Calculated properties

herzenbergite (SnS); DFT-LDA; longitudinal sound velocity 3.82 km s⁻¹; transverse sound velocity 2.22 km s⁻¹; characteristic Debye temperature Θ 254 K [lab value: longitudinal speed of sound 3715 m/s (ultrasonic pulse echo), transverse speed of sound 1701 m/s, or 1.701 km/s (ultrasonic pulse echo), Debye temperature 270 K (orthorhombic, 80 K)]
monoclinic FeTe2O5Br (P21/c, No. 14); DFT (r2SCAN); longitudinal sound velocity 3.36 km s⁻¹; transverse sound velocity 1.86 km s⁻¹; characteristic Debye temperature Θ 229 K